Calculated properties

GGA-PBEsol run on AsFe2S2Sb [P21, No. 4] finished: E_mix (ref. FeSbS and FeAsS, both P21/c) = 26.95 meV per atom